Computed values

Hf₂PtSe₄TeS in Cm
functional: PET-OMat-S+D3(BJ) (machine-learned potential)
remark: doubtful: the cell and its end members may not have kept one structure
excess enthalpy over a mechanical mixture of Cm Hf₂PtSe₄Te₂ and Cm Hf₂PtSe₄S₂: -23.59 meV/atom

Sc₂C₃N₆ in C2/m, neutral O in an interstitial position, 33-atom host supercell
functional: DD-r²SCANH
calculated widest band gap in the vicinity of the Fermi level: 3.675 eV
calculated electronic gap between occupied and empty levels: 3.675 eV

(101̄0) β-diniobium carbide surface in P3̄1m, 15.6 Å thick film
functional: rev-vdW-DF2
DOS near E_F (about ±0.2 eV): 0.531 states/eV per atom

(110) L10 VPt surface, 13.2 Å thick film
functional: HSE06 hybrid DFT
work function φ: 4.71 eV